First-principles data

We ran finite-field PBEsol on those unreacted O-H bonds that were held in place (4 per cell) around the step O-H* + SiMe3Cl → O-SiMe2Cl* + CH4 on amorphous SiO$_{2}$ surface model (OH coverage = 4.1 nm⁻²) (cell area 1.5 nm²) (remark: not checked against measurements; one small patch, and a learned potential made the glass; the product may have lower forms; each bond is taken as a local mode) and found that its total IR absorption intensity of these bonds' stretches in the step's product state (E-field along the surface normal) is 35 km/mol.